Simulation summary

Lu2Si2O7 (lutetium pyrosilicate) [Fd-3m, #227], on the lattice of Sc2Si2O7 by PBEsol -> hole mass (harmonic mean over directions) 1.298 m_e
CuV2O6 (copper metavanadate) [P-1, #2], -1.6% biaxial strain in the (001) plane by PBEsol+SOC -> net magnetic moment 0.11 μB/atom
V2MoO8 [Cmm2, #35], -1.5% uniaxial strain along [100] by GW (G₀W₀@r2SCAN) -> calculated band gap 2.13 eV
SiI3 [R-3] by TASK -> mean electron effective mass 1.79 m_e
Sc6AsP4Bi [C2/m, #12] by PBEsol -> formation energy -1.34 eV/atom
Zr2Ru3PdSi2Ge [Amm2] by PBEsol -> volume 15.2 Å³/atom
Co3Ge2 [R-3m, #166] by PBEsol -> formation energy -0.24 eV/atom
Y2AgCd [P4/mmm, #123] by PBEsol -> density of states within about 0.2 eV of the Fermi level 1.000 states/eV per atom, mean Fermi velocity 2.792 10⁵ m/s
B3 zinc oxide by PBEsol -> reflectance at 589 nm 14.43 %, refractive index at 589 nm 2.106, extinction coefficient at 589 nm 0.445, refractive index at 193 nm 2.051, extinction coefficient at 193 nm 0.611; vs experimental value: ZnO (zincite, P63mc): refractive index = 2.013 (at 589 nm)
NaCa2Ga4 [Immm, #71] by MACE-MPA-0 (machine-learned potential) (remark: doubtful: it relaxed to a cell whose proportions differ from the given one's by over 8%) -> volume 23.6 Å³/atom
Pb2ZnS2Se [Cmc21, #36], -1% biaxial strain in the (001) plane by GW (G₀W₀@r2SCAN) -> calculated smallest direct gap 2.130 eV
Fe4PtPd3 [P4/mmm, #123] by PET-OMat-S (machine-learned potential) -> shear modulus (Hill average) 78.40 GPa, Young's modulus (Hill average) 200.4 GPa, elastic constant C11 280.9 GPa, elastic constant C12 36.09 GPa, elastic constant C13 121.0 GPa, elastic constant C33 246.8 GPa